Calculated properties

Q: What does DFT (r2SCAN) give for Ca2AgSbS4 (Fmm2)?
A: The centre of the most intense infrared absorption band is 254 1/cm, the integrated intensity of the strongest infrared absorption band is 678 km/mol, the total intensity of the IR-active modes is 4020 km/mol and the highest polar longitudinal optical phonon frequency is 324 1/cm.

Q: What does DFT (r2SCAN) give for YBiO₃ (R3c)?
A: The centre of the most intense infrared absorption band is 266 1/cm, the integrated intensity of the strongest infrared absorption band is 983 km/mol, the total intensity of the IR-active modes is 4986 km/mol and the highest polar longitudinal optical phonon frequency is 579 1/cm.

Q: What does r²SCAN+U and HSE06 give for Ba₂CoF₆ (I4/mmm)?
A: The centre of the most intense infrared absorption band is 197 1/cm, the integrated intensity of the strongest infrared absorption band is 703 km/mol, the total intensity of the IR-active modes is 2051 km/mol and the highest polar longitudinal optical phonon frequency is 513 1/cm.

Q: What does r²SCAN+U and HSE06 give for ZnMn₂F₆ (P4₂/mnm)?
A: The centre of the most intense infrared absorption band is 368 1/cm, the integrated intensity of the strongest infrared absorption band is 910 km/mol, the total intensity of the IR-active modes is 2189 km/mol and the highest polar longitudinal optical phonon frequency is 501 1/cm.